{"compound": "Cd5(BO3)3Br", "space_group": "Cm", "method": "HSE06", "calculated band gap [eV]": 3.3}
{"compound": "SbS2F7", "space_group": "P1", "method": "r2SCAN+D4", "net magnetic moment [μB/atom]": 0.0}
{"compound": "La2CuFeO6", "space_group": "Fm-3m", "method": "r2SCAN+U, averaged at 300 K", "mean hole mass [mₑ]": 0.44}
{"compound": "cubic Cs₂SeCl₆", "space_group": "Fm-3m", "method": "r2SCAN+rVV10", "density [g/cm³]": 3.48, "energy above competing phases [meV/atom]": -120, "cohesive energy [eV/atom]": 2.80}